- gaseous O2⁺, doublet, cation of: oxygen: ωB97X-D3(BJ) distance between the O atoms 1.102 angstrom
- cubic copper [Fm-3m], O_i–O_i defect pair, supercell with 108 lattice sites: r2SCAN meta-GGA pair separation r(O–O) for the most stable structure identified 2.54 angstrom